- La5C2I9 in P-1: r2SCAN+rVV10 cell volume per atom 35.6 A^3/atom